Calculated properties

When FeNiO2 (R-3m, No. 166) is calculated with DFT (PBEsol), the magnetic moment is 1.48 Bohr magnetons per atom.
When IrFeCoSi (F-43m, No. 216) is calculated with WC, the magnetic moment is 1.14 Bohr magnetons per atom.
When CoCu (P63/mmc) (+1.6% uniaxial strain along [1-100], other dimensions held) is calculated with DFT (PBE), the magnetic moment is 0.78 Bohr magnetons per atom.
When a sheet of FeBr2 (+4% biaxial strain in its plane) is calculated with DFT (PBEsol), the magnetic moment is 1.33 Bohr magnetons per atom.
We ran WC on L21 VCo2Si and found that its magnetic moment is 0.68 Bohr magnetons per atom.
We ran DFT (PBEsol) on Mn3AuZn2 (Cmmm, No. 65) and found that its magnetic moment is 1.62 Bohr magnetons per atom.
We ran DFT (PBE) on ramsdellite manganese dioxide (Pnma, No. 62) and found that its magnetic moment is 0.00 Bohr magnetons per atom.
We ran DFT (PBE) on Sr2ZrRuO6 (P4/mbm, No. 127) and found that its magnetic moment is 0.20 Bohr magnetons per atom.